## ordered CdS₀.₇₅Se₀.₁₂₅Te₀.₁₂₅ (R3m), [0001] axis strained by +2%, remaining dimensions unchanged
Stillinger-Weber (force field) results
remark: without LO-TO splitting
top zone-centre optical mode: 369 cm-1

## NbMo7 (Im-3m)
DFT (PBEsol) results
volume: 15.6 Å^3/atom

## MgCd₂Se₃ (Imm2)
r2SCAN meta-GGA results
softest optical mode frequency at q = 0 (negative if unstable): 44.21 cm-1
average lattice thermal conductivity at 300 K: 5.836 W/m-K
orientation-averaged phonon thermal conductivity at 300 K for isotopically pure material: 5.969 W/m-K

## PtAgSb (F-43m)
DFT-LDA results
B0: 132 GPa

## CrAu₄ (I4/m)
r2SCAN meta-GGA results
remark: not the ground state
net magnetization: 0.81 μB per atom

## HfMoPt4 (Pmmm)
r2SCAN meta-GGA results
volume: 15.9 Å^3/atom

## GaAl4N2As3 (I-4m2)
DFT (PBEsol) results
softest optical mode frequency at q = 0 (negative if unstable): 61.45 cm-1

## YCa₂S₃ (P-3m1)
r2SCAN meta-GGA results
formation energy per atom: -2.41 eV/atom

## RuZrHf₂N₄ (P4mm)
DFT (PBEsol) results
density: 11.24 g cm⁻³
mean nearest-neighbour distance: 2.153 Å
unit-cell parameter a: 3.175 Å
unit cell dimension c: 8.876 Å
Ru-site bond length averaged over the 6 nearest neighbours: 2.231 Å

## Zr₃C₂ (R-3m)
r2SCAN meta-GGA results
ρλ product along [001]: 35.28 10⁻¹⁶ Ω m²

## In₄TaHf (P4/mmm), +2% biaxial strain parallel to (001), zero out-of-plane strain
HSE06 hybrid DFT results
softest optical mode frequency at q = 0 (negative if unstable): 59.82 cm-1

## BiInY₆O₂ (Fm-3m), ε_[110] = -0.5%, uniaxial
SCAN results
density of states within about 0.2 eV of the Fermi energy: 0.894 states/eV per atom

## PtNb₃N (Pmmm)
r2SCAN meta-GGA results
density: 10.91 g cm⁻³
mean nearest-neighbour distance: 2.282 Å
unit-cell parameter a: 2.965 Å
unit cell dimension b: 4.252 Å
unit cell dimension c: 5.889 Å
Nb-site bond length averaged over the 2 nearest neighbours: 2.117 Å

## anticotunnite sodium sulphide
DFT (PBEsol) results
formation energy per atom: -1.05 eV/atom
experiment: Na2S (Fm-3m): formation enthalpy = -364.8 kJ/mol, or -1.26 eV/atom (298 K)

## Cu2SnS3 (Cc), +0.5% uniaxial strain along [001]
HISS results
calculated electronic band gap: 1.40 eV

## HfAsSb (P4/nmm)
HSE06 hybrid DFT results
B0: 102 GPa